Computed values

A hafnium-on-yttrium substitution complexed with an yttrium vacancy defect in bixbyite Y2O3 (charge -1, spin 1/2, on the Y site with 6 O at a mean 2.28 Å and the Y site with 6 O at a mean 2.28 Å, about C1 symmetry, nucleus: Y with 6 O at 2.11 to 2.40 Å, 2.4 Å from the atom with the most spin) was studied in hybrid DFT (HSE06) (remark: this charge is never the stable one; the isotropic part lacks core polarization), where its smallest-magnitude principal component of A(⁸⁹Y) equals 3.91 MHz, its ⁸⁹Y principal hyperfine coupling constant (intermediate in magnitude) equals 5.76 MHz and its largest-magnitude principal value of the ⁸⁹Y hyperfine tensor equals 6.13 MHz.